Calculated properties

| Crystal | Symmetry | Case | Theory | Result |
|---|---|---|---|---|
| titanium disulphide | - | two-dimensional crystal | HSEsol | electron affinity (EA) 5.53 eV |
| InGaAl2N4 | Pm | - | HSE06@PBE | calculated VBM–CBM gap 2.86 eV |